Calculations on a neutral Cu atom interacting with a neutral Tc atom in vacuum (lowest-lying state found, unrestricted orbitals) with scalar-relativistic r2SCAN yield a ⟨S²⟩ value at R = 0.3 Å of 2.01, a ⟨S²⟩ value at R = 0.35 Å of 2.01, a ⟨S²⟩ value at R = 0.4 Å of 0.00, a ⟨S²⟩ value at R = 0.45 Å of 0.00, a ⟨S²⟩ value at R = 0.5 Å of 2.01 and a ⟨S²⟩ value at R = 0.6 Å of 2.02.